Computed values

1. amorphous InGaZnO₄ with a low mass density of 4.75 g cm⁻³, Ga atom (bonded to 4 O at 1.77 to 1.89 Å), defect-free, quenched sample 3: LAK on r²SCAN geometries (remark: such values missed their lab check; a learned potential made the glass) quadrupole coupling C_Q of ⁷¹Ga -22.4 MHz